Calculated properties

GGA-PBEsol run on Pd5Te in No. 12, (010) facet, 11.9-Å-thick slab finished: work function = 4.63 eV
PET-OMAD-S (machine-learned potential) run on GaInNAs in No. 8 finished: G_VRH = 37.24 GPa, Hill-averaged Young's modulus = 97.62 GPa, ν_H = 0.311, calculated Vickers hardness (empirical relation) = 5.623 GPa, polycrystalline longitudinal sound velocity = 4.734 km s⁻¹, v_t (polycrystal) = 2.480 km s⁻¹